Simulation summary

According to r2SCAN+rVV10, the etch step (*O)3SiBr + HF(g) → (*O)2SiBrF + *OH (HF breaking the Si-O back bond) on α-cristobalite SiO2(101) with 4.9 single silanols per nm² (1.63 nm² cell) (remark: this method missed its lab check on barriers) has a ΔE‡ relative to the adsorbed reactants of 1.58 eV, a TS energy relative to isolated reactants of 0.94 eV, a reverse barrier of 0.34 eV and a ΔE‡_overall (maximum of Ej − Ei with state j after state i) of 1.58 eV.